Computed values

Formula & Case & Theory & Remark & Result \\
\hline
amorphous MgSiO$_3$ network & reaction Si-O + HBr → Si-Br + H-O of one molecule with one Si-O bond, at one 1.66 Å bond picked for a low transition state and for a low product, with the attacked Si bonded to 4 O, and the leaving O to 1 Si and 2 Mg at angles of 93° and 115° to the bond, in the product & r2SCAN+rVV10 & a learned potential made the glass; other bonds change too; the molecule splits at another bond first; the attacked bond doesn't fully break & Si(attacked)–O(leaving) distance 1.75 Å; distance between the attacked Si and the Br of the molecule 2.48 Å; separation between the incoming molecule's Br and the transferred H 3.35 Å; leaving O–transferred H separation 0.97 Å \\
compacted SiO$_2$ glass & reaction Si-O + H2 → Si-H + H-O of one molecule with one Si-O bond, encounter complex at a reactive Si–O bond of 1.65 Å, one chosen for a low product, attacked Si bound to 4 O, leaving O bound to 2 Si, angle 124° to the bond & r2SCAN+rVV10 & the glass is a bond-switching model & Si(attacked)–O(leaving) distance 1.66 Å; Si–H attack distance (target atom to the attacking atom of the molecule) 3.80 Å; H···H distance (attacking atom of the molecule to transferred atom) 0.74 Å; leaving O–transferred H separation 3.03 Å \\
Si$_{32}$P$_4$O$_{74}$ supercell representing PSG with Si/P = 8 & reaction Si-O + CH3OH → Si-OCH3 + H-O of one molecule with one Si-O bond, at one 1.63 Å bond picked for a low transition state and for a low product, with the attacked Si bonded to 4 O, and the leaving O to 2 Si at an angle of 126° to the bond, with the molecule beside it, before it reacts & r2SCAN+rVV10 & the glass is a bond-switching model & Si(attacked)–O(leaving) distance 1.64 Å; distance between the attacked Si and the O of the molecule 5.19 Å; separation between the incoming molecule's O and the transferred H 0.97 Å; leaving O–transferred H separation 5.42 Å \\
porous organosilicate glass (SiCOH) with a CH3:Si ratio of 2:3 (Si$_{27}$C$_{18}$O$_{45}$H$_{54}$ model) & reaction Si-O + H2S → Si-SH + H-O of one molecule with one Si-O bond, in the reaction product, for a 1.62 Å bond chosen as representative, where the Si under attack was bound to 3 O and 1 C and the departing O to 2 Si at 141° to the bond & r2SCAN+rVV10 & the glass is a bond-switching model & Si(attacked)–O(leaving) distance 3.51 Å; distance between the attacked Si and the S of the molecule 2.12 Å; separation between the incoming molecule's S and the transferred H 2.91 Å; leaving O–transferred H separation 0.97 Å \\
amorphous SiOₓ with x = 1.75 (modelled as Si40O70) & reaction Si-O + H2 → Si-H + H-O of one molecule with one Si-O bond, at one 1.65 Å bond picked for a low transition state, with the attacked Si bonded to 3 O and 1 Si, and the leaving O to 2 Si at an angle of 135° to the bond, in the product & r2SCAN+rVV10 & the glass is a bond-switching model & Si(attacked)–O(leaving) distance 2.95 Å; Si–H attack distance (target atom to the attacking atom of the molecule) 1.47 Å; H···H distance (attacking atom of the molecule to transferred atom) 3.03 Å; leaving O–transferred H separation 0.97 Å \\
amorphous Hf$_2$Si$_2$O$_5$N$_2$ network & reaction Si-O + H2 → Si-H + H-O of one molecule with one Si-O bond, at one 1.66 Å bond picked as typical, with the attacked Si bonded to 2 O and 2 N, and the leaving O to 1 Si and 2 Hf at angles of 92° and 97° to the bond, with the molecule beside it, before it reacts & r2SCAN+rVV10 & a learned potential made the glass & Si(attacked)–O(leaving) distance 1.66 Å; Si–H attack distance (target atom to the attacking atom of the molecule) 2.86 Å; H···H distance (attacking atom of the molecule to transferred atom) 0.74 Å; leaving O–transferred H separation 2.02 Å \\
borophosphosilicate glass with three B and two P to 14 Si (modelled as Si28B6P4O75) & reaction Si-O + HBr → Si-Br + H-O of one molecule with one Si-O bond, at one 1.62 Å bond picked for a low transition state, with the attacked Si bonded to 4 O, and the leaving O to 1 B and 1 Si at an angle of 123° to the bond, in the product & r2SCAN+rVV10 & the glass is a bond-switching model; other bonds change too & Si(attacked)–O(leaving) distance 3.89 Å; distance between the attacked Si and the Br of the molecule 2.16 Å; separation between the incoming molecule's Br and the transferred H 3.71 Å; leaving O–transferred H separation 0.98 Å \\
low-k organosilicate glass (SiCOH) with a 1:3 CH3:Si ratio (Si$_{30}$C$_{10}$O$_{55}$H$_{30}$ supercell) & reaction Si-O + CH3OH → Si-OCH3 + H-O of one molecule with one Si-O bond, product of attack on a representative 1.62 Å Si–O bond, attacked Si initially coordinated by 4 O, leaving O by 2 Si at 136° to that bond & r2SCAN+rVV10 & the glass is a bond-switching model & Si(attacked)–O(leaving) distance 3.64 Å; distance between the attacked Si and the O of the molecule 1.62 Å; separation between the incoming molecule's O and the transferred H 1.49 Å; leaving O–transferred H separation 0.99 Å \\